DFT results

HSE06 + SOC run on strontium magnesium fluoride (space group Cmcm), electron transport finished: Seebeck coefficient at 600 K (doping 1e+18 per cm³) = -512 μV/K, Seebeck coefficient at 600 K (doping 1e+19 per cm³) = -316 μV/K, Seebeck coefficient at 600 K (doping 1e+20 per cm³) = -138 μV/K
r²SCAN + SOC run on BaCuScS3 (space group Cmcm), holes (remark: The undoped crystal's own electrons and holes change the coefficient by 10 μV/K or more up to 10¹⁸ per cm³ at 900 K, and the second set's often at heavier doping and lower temperature too. Those values hang on the gap, and on giving electrons and holes the same relaxation time. r2SCAN usually makes a gap too narrow. HSE06 gives these bands a gap of 1.76 eV) finished: Seebeck coefficient at 600 K (doping 1e+18 per cm³) = 613 μV/K, Seebeck coefficient at 600 K (doping 1e+19 per cm³) = 417 μV/K, Seebeck coefficient at 600 K (doping 1e+20 per cm³) = 234 μV/K, Seebeck coefficient at 600 K (doping 1e+21 per cm³) = 98 μV/K
r²SCAN + SOC run on Zn2Ge2As3P (space group C2), holes (remark: The undoped crystal's own electrons and holes change the coefficient by 10 μV/K or more up to 10¹⁸ per cm³ at 900 K, and the second set's often at heavier doping and lower temperature too. Those values hang on the gap, and on giving electrons and holes the same relaxation time. r2SCAN usually makes a gap too narrow. HSE06 gives these bands a gap of 1.30 eV) finished: Seebeck coefficient at 600 K (doping 1e+18 per cm³) = 553 μV/K, Seebeck coefficient at 600 K (doping 1e+19 per cm³) = 360 μV/K, Seebeck coefficient at 600 K (doping 1e+20 per cm³) = 190 μV/K, Seebeck coefficient at 600 K (doping 1e+21 per cm³) = 77 μV/K
HSE06 + SOC run on Bi₂YO₄Br (space group P4/mmm), electron transport finished: Seebeck coefficient at 600 K (doping 1e+18 per cm³) = -432 μV/K, Seebeck coefficient at 600 K (doping 1e+19 per cm³) = -240 μV/K, Seebeck coefficient at 600 K (doping 1e+20 per cm³) = -86 μV/K
r²SCAN + SOC run on PtNa₂C₂ (space group P-3m1), electron transport (remark: The undoped crystal's own electrons and holes change the coefficient by 10 μV/K or more up to 10¹⁸ per cm³ at 300 K, up to 10¹⁹ at 600 K and up to 10²⁰ at 900 K, and the second set's often at heavier doping and lower temperature too. Those values hang on the gap, and on giving electrons and holes the same relaxation time. r2SCAN usually makes a gap too narrow. HSE06 gives these bands a gap of 0.62 eV) finished: Seebeck coefficient at 600 K (doping 1e+18 per cm³) = -74 μV/K, Seebeck coefficient at 600 K (doping 1e+19 per cm³) = -122 μV/K, Seebeck coefficient at 600 K (doping 1e+20 per cm³) = -115 μV/K
HSE06 run on SmBi2O4Cl (space group P4/mmm), holes finished: Seebeck coefficient at 600 K (doping 1e+18 per cm³) = 672 μV/K, Seebeck coefficient at 600 K (doping 1e+19 per cm³) = 474 μV/K, Seebeck coefficient at 600 K (doping 1e+20 per cm³) = 280 μV/K, Seebeck coefficient at 600 K (doping 1e+21 per cm³) = 122 μV/K
r²SCAN + SOC run on NbSr₂N₃ (space group C2/c), p-type carriers finished: Seebeck coefficient at 600 K (doping 1e+18 per cm³) = 744 μV/K, Seebeck coefficient at 600 K (doping 1e+19 per cm³) = 546 μV/K, Seebeck coefficient at 600 K (doping 1e+20 per cm³) = 350 μV/K, Seebeck coefficient at 600 K (doping 1e+21 per cm³) = 163 μV/K
r²SCAN + SOC run on PdSe2O5 (space group C2/c), holes (remark: The undoped crystal's own electrons and holes change the coefficient by 10 μV/K or more up to 10¹⁸ per cm³ at 900 K, and the second set's often at heavier doping and lower temperature too. Those values hang on the gap, and on giving electrons and holes the same relaxation time. r2SCAN usually makes a gap too narrow. HSE06 gives these bands a gap of 2.84 eV) finished: Seebeck coefficient at 600 K (doping 1e+18 per cm³) = 761 μV/K, Seebeck coefficient at 600 K (doping 1e+19 per cm³) = 562 μV/K, Seebeck coefficient at 600 K (doping 1e+20 per cm³) = 364 μV/K, Seebeck coefficient at 600 K (doping 1e+21 per cm³) = 160 μV/K
r²SCAN + SOC run on Ca2NF (space group Fd-3m), holes (remark: The holes are so heavy that they may hop rather than move in bands, which the calculation assumes) finished: Seebeck coefficient at 600 K (doping 1e+18 per cm³) = 908 μV/K, Seebeck coefficient at 600 K (doping 1e+19 per cm³) = 710 μV/K, Seebeck coefficient at 600 K (doping 1e+20 per cm³) = 512 μV/K, Seebeck coefficient at 600 K (doping 1e+21 per cm³) = 313 μV/K
r²SCAN + SOC run on cubic perovskite cesium strontium fluoride, electron transport finished: Seebeck coefficient at 600 K (doping 1e+18 per cm³) = -486 μV/K, Seebeck coefficient at 600 K (doping 1e+19 per cm³) = -291 μV/K, Seebeck coefficient at 600 K (doping 1e+20 per cm³) = -118 μV/K
HSE06 + SOC run on ZnCu₂SiTe₂Se₂ (space group Fmm2), electron transport finished: Seebeck coefficient at 600 K (doping 1e+18 per cm³) = -427 μV/K, Seebeck coefficient at 600 K (doping 1e+19 per cm³) = -239 μV/K, Seebeck coefficient at 600 K (doping 1e+20 per cm³) = -99 μV/K
HSE06 + SOC run on silver indium sulfide (space group R-3m), electron transport finished: Seebeck coefficient at 600 K (doping 1e+18 per cm³) = -532 μV/K, Seebeck coefficient at 600 K (doping 1e+19 per cm³) = -336 μV/K, Seebeck coefficient at 600 K (doping 1e+20 per cm³) = -152 μV/K
HSE06 + SOC run on MgZnSe2 (space group I-42d), holes finished: Seebeck coefficient at 600 K (doping 1e+18 per cm³) = 644 μV/K, Seebeck coefficient at 600 K (doping 1e+19 per cm³) = 446 μV/K, Seebeck coefficient at 600 K (doping 1e+20 per cm³) = 255 μV/K, Seebeck coefficient at 600 K (doping 1e+21 per cm³) = 104 μV/K
r²SCAN + SOC run on Ag3AsS3 (space group R3c), electrons finished: Seebeck coefficient at 600 K (doping 1e+18 per cm³) = -642 μV/K, Seebeck coefficient at 600 K (doping 1e+19 per cm³) = -444 μV/K, Seebeck coefficient at 600 K (doping 1e+20 per cm³) = -255 μV/K, Seebeck coefficient at 600 K (doping 1e+21 per cm³) = -95 μV/K
HSE06 + SOC run on AgLaBaTe₂Se (space group Cmcm), electron transport finished: Seebeck coefficient at 600 K (doping 1e+18 per cm³) = -510 μV/K, Seebeck coefficient at 600 K (doping 1e+19 per cm³) = -314 μV/K, Seebeck coefficient at 600 K (doping 1e+20 per cm³) = -138 μV/K
HSE06 + SOC run on tetragonal molybdenum digermanide, electron transport finished: Seebeck coefficient at 600 K (doping 1e+18 per cm³) = -4 μV/K, Seebeck coefficient at 600 K (doping 1e+19 per cm³) = -4 μV/K, Seebeck coefficient at 600 K (doping 1e+20 per cm³) = -8 μV/K, Seebeck coefficient at 600 K (doping 1e+21 per cm³) = -51 μV/K